First-principles data

MgTi₅Co₄ (#123)
functional: DFT (r2SCAN)
plasma frequency: 2.55 eV
rms Fermi velocity: 2.54 ×10⁵ m/s
resistivity times mean free path: 22.6 ×10⁻¹⁶ Ω m²
lowest plasma frequency: 0.44 eV
highest plasma frequency: 3.11 eV
resistivity times mean free path along best axis: 15.3 ×10⁻¹⁶ Ω m²

V₈WMo₄ (#8)
functional: DFT (r2SCAN)
plasma frequency: 3.43 eV
rms Fermi velocity: 2.64 ×10⁵ m/s
resistivity times mean free path: 12.6 ×10⁻¹⁶ Ω m²
lowest plasma frequency: 2.67 eV
highest plasma frequency: 4.48 eV
resistivity times mean free path along best axis: 8.08 ×10⁻¹⁶ Ω m²